{"compound": "ordered In0.5Ga0.5As", "space_group": "Cm, #8", "system": "(010) facet, 10.4 Å film", "method": "PET-OMAD-S (machine-learned potential)", "specific surface energy [J/m^2]": 0.56}